Compound & Symmetry & Case & Theory & Remark & Result \\
\hline
TiSi₂ & Cmcm & point defect Co_{Ti} & r2SCAN & not checked against measurements & relative formation energy of Co (most stable site = 0) under extreme Ti-rich conditions, at which a native defect forms at no energy cost 2.79 eV; relative formation energy of Co (most stable site = 0) under extreme Si-rich conditions, at which a native defect forms at no energy cost 0.00 eV; formation energy relative to the most stable Co site, at the midpoint of the chemical potential range 0.97 eV \\
RuSi & Pm-3m & point defect Co_{Ru} & PBEsol & not checked against measurements; it's magnetic in only some functionals & relative formation energy of Co (most stable site = 0) under extreme Ru-rich conditions, at which a native defect forms at no energy cost 0.00 eV; relative formation energy of Co (most stable site = 0) under extreme Si-rich conditions, at which a native defect forms at no energy cost 0.00 eV; formation energy relative to the most stable Co site, at the midpoint of the chemical potential range 0.00 eV \\
Al₃Nb & I4/mmm & point defect Co_{Al}, Wyckoff position 2b (Al), D0_22 phase & PBEsol & not checked against measurements & relative formation energy of Co (most stable site = 0) under extreme Al-rich conditions, at which a native defect forms at no energy cost 2.63 eV; relative formation energy of Co (most stable site = 0) under extreme Nb-rich conditions, at which a native defect forms at no energy cost 0.28 eV; formation energy relative to the most stable Co site, at the midpoint of the chemical potential range 0.58 eV \\
Mo3Al & Pm-3n & Co on Mo's site & PBEsol & not checked against measurements; it's magnetic in only some functionals & relative formation energy of Co (most stable site = 0) under extreme Mo-rich conditions, at which a native defect forms at no energy cost 1.41 eV; relative formation energy of Co (most stable site = 0) under extreme Al-rich conditions, at which a native defect forms at no energy cost 0.00 eV; formation energy relative to the most stable Co site, at the midpoint of the chemical potential range 0.05 eV \\